First-principles data

compound, space group, system, functional, remark, result
trigonal GeSc₂Se, P3m1, -, r²SCAN, -, formation energy -1.31 eV per atom
TlI-type tin monosulfide, -, -, TASK, -, median energy of the optical transitions 3.717 eV
BaSm2Se3, P-3m1, -, PET-OMat-S (machine-learned potential), -, bulk modulus 58 GPa
tetragonal Ti-Mo-Rh compound Ti₄MoRh₃, P4/mmm, -, WC, -, density of states within about 0.2 eV of the Fermi level 0.853 states/eV per atom
rhombohedral nickel nitride (Ni₃N₂), R3̄c, -, DFT-LDA, doubtful: it includes the strain energy of another functional's geometry, formation energy 0.23 eV per atom
rhombohedral molybdenum tin selenide (Mo₁₅Sn₂Se₁₉), R3̄c, -1% biaxial strain in the (0001) plane, GGA-PBEsol, -, "energy relative to the unstrained cell 0.905 meV/atom; mean in-plane stress, positive in tension -0.674 GPa"
higher manganese silicide Mn₄Si₇, -, "+1.6% uniaxial strain along [001], other dimensions held", AM05, doubtful, electron effective mass 5.13 electron masses
monoclinic C₆Cl₂F₄, P2₁/c, -, r2SCAN+D3(BJ)-ATM, without LO-TO splitting, highest zone-center phonon 1642 cm⁻¹